Simulation summary

| crystal | space group | system | theory | remark | result | observed |
|---|---|---|---|---|---|---|
| Al2 Ga2 Ge1 O8 | C2/m | - | SevenNet-l3i5 (machine-learned potential) | - | cell volume per atom 10.9 A^3/atom | - |
| Ag2ZnSiS4 | I-42m | - | r2SCAN | - | electron effective mass 0.23 m_e | - |
| cadmium metastannate (CdSnO3) | Cmcm | - | AM05 | without LO-TO splitting | highest phonon wavenumber at q = 0 (without LO–TO splitting) 652 cm^-1 | - |
| SnCdS2 | P3m1 | on the lattice of SnHgS2 | PBEsol | - | lowest optical phonon frequency at Γ (imaginary shown as negative) 24.24 cm^-1 | - |
| Fe1 Pb2 | I4/mcm | - | LDA | - | cell volume per atom 20.3 A^3/atom | - |
| ordered Ta1.5Nb0.5W | P4/mmm | - | optB88-vdW | - | cell volume per atom 17.3 A^3/atom | - |
| Ba2TaSnO6 | P4/mmm | -0.75% uniaxial strain along [110] | HISS | - | cell volume per atom 14.0 A^3/atom | - |
| wurtzite zinc oxide | - | - | DD-RSH-CAM | - | calculated Eg 4.01 eV | band gap 3.2 eV (300 K) |
| Al1 Cs1 Si1 | P6_3/mmc | - | LDA | - | K0 35 GPa | - |
| In1 La3 Mg2 | P4/mmm | - | PBEsol | - | C44 35.53 GPa; ħω_p (directional average) 3.271 eV; bare in-plane plasma frequency ωp,ab 3.227 eV; intraband plasma frequency ωp (E ∥ c) 3.357 eV; direction-averaged resistivity scaling figure of merit (ρ0λ) 15.60 10⁻¹⁶ Ω m²; (ρλ)_ab 15.05 10⁻¹⁶ Ω m² | - |
| Cu1 Ru2 Sc3 | P4/mmm | - | r2SCAN | - | ρ 6.709 g/cm^3; mean nearest-neighbor separation 2.746 Å; cell length a 3.238 Å; cell parameter along the c axis 9.459 Å; avg. NN distance at the Sc site (8 neighbors) 2.780 Å | - |
| InGa3P3Sb | P3m1 | +1.6% biaxial strain in the (11-20) plane | r2SCAN | - | E_strain 5.221 meV per atom; mean in-plane stress σ∥ (positive = tensile) 2.218 GPa | - |
| zinc titanium nitride (ZnTiN2) | P3m1 | - | PBEsol | - | highest Gamma-point phonon wavenumber of the calculated cell 698.8 cm^-1 | - |
| Al1 P1 Si1 | P3m1 | -1.5% [0001] uniaxial strain | WC | - | E_strain 2.274 meV per atom; uniaxial normal stress (compression negative) -2.339 GPa | - |
| Al1 La2 Mg1 | Fm-3m | constrained to the MgY2Al lattice | SG4 | - | DOS near EF (about ±0.2 eV) 0.695 states/eV per atom; mean magnitude of the group velocity on the Fermi surface 3.699 10⁵ m/s | - |
| Cl2 Fe2 O1 S2 Sr2 | I4/mmm | +2% [001] uniaxial strain | r2SCAN | - | DOS near EF (about ±0.2 eV) 0.310 states/eV per atom; degree of spin polarisation around EF -99.96 %; largest single-site spin moment (m_max) 3.503 μB; E_strain 2.025 meV per atom; uniaxial normal stress (compression negative) 1.648 GPa | - |
| Al2S2Se | I41md | - | PBEsol | - | mean clamped-ion dielectric constant 4.919; long-wavelength refractive index n∞ averaged over polarisation directions 2.218; refractive index difference ne − no -0.057 | - |
| Hf3Zn2Sn | P4/mmm | - | PBEsol | - | K0 115 GPa | - |
| TiCuAl2 | P4/mmm | - | LDA | - | cell volume per atom 13.8 A^3/atom | - |
| Ag2 Hg1 Se1 Si1 Te3 | Cm | - | LDA | - | cell volume per atom 28.0 A^3/atom | - |
| BaIrSiO6 | P312 | +1% uniaxial strain along [11-20] | HSE03 | - | net magnetic moment μ 0.33 μB/atom | - |
| ScAl4Sb2P3 | P1 | - | r2SCAN | - | cell volume per atom 24.7 A^3/atom | - |
| KNaTl2O2 | Cm | - | PBEsol | - | direction-averaged hole mass mh (harmonic mean) 1.460 m_e; shear modulus (VRH average) 12.53 GPa; Young's modulus (Voigt–Reuss–Hill average) 31.78 GPa; VRH Poisson's ratio 0.268; longitudinal wave velocity of the polycrystalline aggregate 2.473 km s⁻¹ | - |
| Al1 H1 O2 | R3m | - | PBEsol | - | cell length a 2.861 Å; cell parameter along the c axis 13.13 Å; ρ 3.210 g/cm^3; mean nearest-neighbor separation 1.366 Å | Al1 H1 O2 (orthorhombic): density 3.44 g/cm³ |
| Na2ZnSnS4 | I-42m | - | HSE06 | - | calculated Eg 2.56 eV | Na2ZnSnS4 (tetragonal, I-4): band gap 3.1 eV |
| Ca2 S3 Y1 | P-3m1 | +1.5% [0001] uniaxial strain | mBEEF | - | DOS near EF (about ±0.2 eV) 0.228 states/eV per atom; E_strain 1.618 meV per atom; uniaxial normal stress (compression negative) 1.397 GPa | - |
| Sr2YScPt4Zn2 | C222 | - | LDA | - | heat of formation -0.87 eV/atom | - |
| Au1 Cu1 Ga1 In1 Te4 | I-4 | - | HSE06 | - | calculated lowest direct band-gap energy E_dir 0.704 eV; direction-averaged hole mass mh (harmonic mean) 0.144 m_e | - |
| zircon scandium vanadate | - | under an applied pressure of 4 GPa | HSE06 | - | volumetric change -2.293 % | - |
| Rb2TeBr3Cl3 | Cm | - | r2SCAN | - | mean clamped-ion dielectric constant 3.433; long-wavelength refractive index n∞ averaged over polarisation directions 1.853 | - |
| Si1 V5 | Cmmm | - | PBEsol | - | lowest optical phonon frequency at Γ (imaginary shown as negative) 136.8 cm^-1 | - |
| Ba4O3F | Pm-3m | - | PBEsol | - | DOS near EF (about ±0.2 eV) 0.225 states/eV per atom; shear modulus (VRH average) 36.32 GPa; Young's modulus (Voigt–Reuss–Hill average) 93.66 GPa; C11 141.6 GPa; C12 40.41 GPa; C44 29.02 GPa | - |